Calculated properties

Task: estimate the LAK on r²SCAN geometries result for Cd-doped Si (Fd-3m, 3.12 at.% substitutional Cd, 1.5×10²¹ cm⁻³) (neutral dopants in a periodic supercell, undoped r2SCAN lattice parameters, without SOC) (remark: not checked against measurements; its carriers are neither clearly free nor bound).
Answer: ΔE_CBM (doped minus undoped, host cores aligned) 0.167 eV, retained spectral weight at the conduction band minimum (CBM) 94 % and atom-projected weight of Cd at the conduction band edge E_C 3.1 %